Computed values

| compound | system | method | remark | result |
|---|---|---|---|---|
| O_i near the a-HfO2/a-InGa3Zn2O8 interface | 0.1 Å inward from interface 2 in amorphous HfO2, bonded to 1 In + 2 O at q = +2 and to 2 Ga + 1 In + 1 Zn at q = -2 | DFT-r2SCAN | one site in one model; the glass itself may hold the carrier; the defect moves or rebonds away from this site; its depth differs with its charge; the same calculation in HSE06 missed its lab check | transition level above valence band of amorphous InGa3Zn2O8 (+1/0) 0.11 eV |
| O_i near the a-Al2O3/a-InGa3Zn2O8 interface | 2.2 Å into amorphous InGa3Zn2O8 from interface 1, bonded to 1 Al + 1 In + 1 Zn at charge +2 and to 2 Al + 1 Ga + 1 Zn at charge -2 | DFT-r2SCAN | one site in one model; a metastable level in HSE06; the glass itself may hold the carrier; the defect moves or rebonds away from this site; not converged with the cell's size; its depth differs with its charge; the same calculation in HSE06 missed its lab check | transition level above valence band of amorphous InGa3Zn2O8 (-1/-2) 0.17 eV |